Calculated properties

- YScPtPd in #216: DFT-r2SCAN formation energy from the elements -1.10 eV per atom
- ScIr<sub>2</sub>Al<sub>3</sub> in #191, in the unit cell of YIr<sub>2</sub>Al<sub>3</sub>: DFT-r2SCAN room-temperature resistivity 30.6 uOhm cm
- ordered GaP<sub>0.8</sub>As<sub>0.2</sub> in #44: r2SCAN+D3(BJ) mean atomic volume 20.4 Å^3/atom
- Mn<sub>2</sub>CoB<sub>2</sub> in #65: DFT-PBEsol (remark: without LO-TO splitting) maximum zone-center phonon frequency (no LO-TO splitting) 828 cm⁻¹
- SrCuGe<sub>3</sub> in #107: SOGGA (remark: without LO-TO splitting) maximum zone-center phonon frequency (no LO-TO splitting) 229 cm⁻¹
- magnesium sesquicarbide in #12: DFT (LDA) (remark: doubtful: it includes the strain energy of another functional's geometry) formation energy from the elements 0.20 eV per atom [experimental value: Mg2C3 (Pnnm): formation enthalpy 79.5 kJ/mol (298 K)]
- Hf3Pt2SSe9 in P3m1, +1% uniaxial strain along [1-100]: rVV10 (remark: without LO-TO splitting) maximum zone-center phonon frequency (no LO-TO splitting) 282 cm⁻¹
- V<sub>2</sub>Ta<sub>3</sub> in #166, in the unit cell of V<sub>2</sub>Mo<sub>3</sub>: LDA+SOC theoretical energy gap 0.00 eV
- ordered Ga<sub>0.75</sub>Al<sub>0.25</sub>As<sub>0.5</sub>Sb<sub>0.5</sub> in #25, +1.6% biaxial strain in (100), no Poisson relaxation: MACE-MPA-0+D3(BJ) (machine-learned potential) strain energy 5.667 meV per atom, half-trace of the in-plane stress tensor (compression negative) 2.129 GPa
- Hf<sub>3</sub>Ga<sub>5</sub> in #47: DFT-r2SCAN electronic DOS in a window of about ±0.2 eV centered on the Fermi energy 0.423 states/eV per atom
- Li<sub>2</sub>TaBiO<sub>6</sub> in #146, biaxial ε<sub>∥</sub> = +0.5%, (0001) plane: r2SCAN+rVV10 mean atomic volume 10.9 Å^3/atom
- Y<sub>5</sub>GaN<sub>6</sub> in #10: DFT-r2SCAN mean atomic volume 13.9 Å^3/atom
- Mo<sub>3</sub>Ru<sub>5</sub> in #187: DFT-PBEsol (remark: without LO-TO splitting) maximum zone-center phonon frequency (no LO-TO splitting) 233 cm⁻¹
- HfPtS<sub>4</sub> in #164: HSE06+D3(BJ) (remark: doubtful: it includes the strain energy of another functional's geometry) formation energy from the elements -1.18 eV per atom
- YHfZn<sub>2</sub> in #123: SevenNet-0 (machine-learned potential) (remark: without LO-TO splitting) maximum zone-center phonon frequency (no LO-TO splitting) 127 cm⁻¹
- magnesium selenide in #136: PET-MAD-S 1.6+D3(BJ) (machine-learned potential) direction-averaged lattice contribution to the thermal conductivity at 300 K 8.472 W/(m K), κ<sub>lat</sub> ⊥ c at 300 K 7.704 W/(m K), lattice contribution to the c-axis thermal conductivity at 300 K 10.01 W/(m K), mean phonon thermal conductivity κ<sub>ph</sub> at 300 K, excluding phonon-isotope scattering 8.809 W/(m K)